Computed values

compound, theory, work of separation [J m-2], minimum atom–atom distance between film and substrate [Å], interface dipole barrier [eV]
I41/a BaWO4(101) on P42/mnm TiO2(101), r2SCAN+rVV10, 0.88, 1.94, -2.05